Calculated properties

| Formula | Case | Theory | Remark | Result |
|---|---|---|---|---|
| wurtzite ZnO with Be on 25% of the cation sites | stress-free, one quasi-random Zn36Be12O48 cell, single domain | HSE06 hybrid DFT | the same calculation in r2SCAN+rVV10 missed its lab check | piezo coefficient d31 -3.0 pm/V; piezo coefficient d15 -6.4 pm/V |
| wurtzite-type AlN with calcium substituted on 16.7% and titanium on 16.7% of the cation sites | zero external stress, random alloy modelled by one Al$_{32}$Ca$_{8}$Ti$_{8}$N$_{48}$ SQS, no domain walls | DFT-LDA | not checked against measurements | piezoelectric stress constant e33 1.74 C m⁻²; piezoelectric stress constant e31 -0.64 C m⁻²; piezoelectric stress constant e15 -0.33 C m⁻²; effective piezoelectric stress coefficient e$_{31}$,f of a clamped film -1.55 C m⁻² |
| low-density a-InGaZnO$_{4}$ model with ρ = 5.53 g·cm⁻³ | O atom (neighbours Zn at 1.96 Å (which has 4 O), Zn at 2.14 Å (4 O), In at 2.14 Å (6 O), In at 2.21 Å (3 O); 2.95 Å from the defect) at an O vacancy (charge 0; the missing O was bonded to 2 In and 1 Zn; nearest metals In at 1.6 Å, In at 1.9 Å, Zn at 3.4 Å, Zn at 3.4 Å and Zn at 3.5 Å) | r2SCAN ΔSCF | not checked against measurements; a learned potential made the glass | oxygen 1s core-level binding energy minus its mean value in the film without defects -0.11 eV |
| dissociative (e,2e) ionization of gas-phase Sb(NH$_{2}$) to Sb⁺ and neutral NH$_{2}$ | - | ωB97M-V//ωB97X-D3(BJ) | not checked against measurements; a ground state's spin is unsure; an atom's spin-orbit lowering may be too small | 0 K thermochemical limit for the reaction 10.97 eV |